DFT results

1. BaSrTh2O6 in P2_1/m: r2SCAN meta-GGA net spin moment 0.0 Bohr magnetons per atom
2. Na2PdH3 in Cmmm: HSE06 hybrid DFT net spin moment 0.0 Bohr magnetons per atom
3. arsenic dioxide in C2/c: r2SCANh net spin moment 0.0 Bohr magnetons per atom
4. antifluorite potassium sulfide: DFT (PBE) net spin moment 0.0 Bohr magnetons per atom
5. Th3Pd5 in P-62m: r2SCAN meta-GGA net spin moment 0.0 Bohr magnetons per atom
6. Tl2PtBrCl3 in Amm2: r2SCAN+rVV10 net spin moment 0.0 Bohr magnetons per atom
7. Li5Sn in Cmcm: r2SCAN meta-GGA net spin moment 0.0 Bohr magnetons per atom
8. KLu3O5 in Pmn2_1: r2SCANh net spin moment 0.0 Bohr magnetons per atom